[RPBE//rev-vdW-DF2] reaction SiH* → H* + Si* on Si-terminated HfSi(210) (axes b < c < a): energy barrier for the surface reaction from the adsorbed initial state = 0.35 eV
[LC-ωPBE-D3(BJ)/SMD//B3LYP-D4] Ge–Si bond oxidation in GeH(GeH3)2-SiH3 (SiGe cluster model) by aqueous H2O2, 3 further explicit waters, etchant at 1 mol/L, multistep oxidation (remark: this method missed its lab check): ΔG_RC relative to isolated reactants (T = 25 °C) = 26.9 kJ/mol, Gibbs free energy of the first transition state (Si-O bond formation and 2 H transfers) relative to the separated reactants at 25 °C = 108.5 kJ/mol, Gibbs free energy of the intermediate (bond intact) relative to the separated reactants at 25 °C = 102.5 kJ/mol, Gibbs energy of the second transition state relative to the separated reactants (Ge-O forms, Ge-Si breaks, O-O breaks and 2 H transfers, 25 °C) = 151.1 kJ/mol, Gibbs energy ΔG of the post-reactive complex relative to the reactants at infinite separation (25 °C) = -387.0 kJ/mol
[r²SCAN+rVV10//rev-vdW-DF2] surface dissociation step CH2* + * → CH* + H* on N/Ti-terminated TiN(100) (remark: not checked against measurements): Δ_rE for separately adsorbed species = 0.61 eV
[r²SCAN with semicore states] amorphous In-Ga-Zn oxide (In:Ga:Zn = 3:2:1), O atom (bonded to 3 In and 1 Ga at 1.88 to 2.27 Å), defect-free, quenched sample 1 (remark: such values missed their lab check; a learned potential made the glass; the sign means little, as η is near 1): C_Q(¹⁷O) = 1.78 MHz
[TASK] interstitial H near the interfaces of SiO2 on 4H-SiC(0001) and (000-1), 4.6 Å into the 4H-SiC from interface 1, the Si face, (0001), of 4H-SiC against SiO2, bonded to 1 C + 1 Si at charge +1, bonded to 3 Si at charge -1 (remark: one site in one model; its depth differs with its charge; the same calculation in HSE06 missed its lab check): U_eff = E(q+1) + E(q−1) − 2E(q) at q = 0 = -1.14 eV
[HSE06 on r²SCAN geometries] a-Ga-Zn-O (cation ratio Ga:Zn = 2:1), O atom (bonded to 2 Ga and 1 Zn at 1.83 to 2.16 Å), defect-free, quenched sample 1 (remark: such values missed their lab check; a learned potential made the glass): C_Q(¹⁷O) = 3.88 MHz
[optB88-vdW//rev-vdW-DF2] reaction Rh(hfac)(CO)2* + O* → Rh(hfac)(CO)* + CO2* on Rh(111), hfac: hexafluoroacetylacetonate (remark: this method puts whole depositions too far uphill): Δ_rE for separately adsorbed species = 0.94 eV
[HSE06] baddeleyite-type hafnium oxide, O vacancy neighboring an Al atom occupying a Hf lattice site, in its lowest form at each charge (remark: the supercell may bias an open shell's anisotropy; it may have changed its form; not checked against measurements): ε(+1/0) − E_VBM at ΔV/V = -1.5% (hydrostatic) = 4.325 eV